{"formula": "clean Ru(0001) surface", "case": "(benzene)(1,3-cyclohexadiene)ruthenium adsorbed on a full inhibitor layer of aniline (bound by aniline → C6H6N* + ½ H2; 1.9 per nm²), slab cell with a surface area of 1.57 nm²", "xc": "r²SCAN+rVV10", "shortest distance from the molecule's H to the surface's Ru [Å]": 2.50, "height of the precursor's Ru above the undisturbed layer's top heavy atom [Å]": 2.6, "net Bader charge of the adsorbed molecule [e]": -0.02}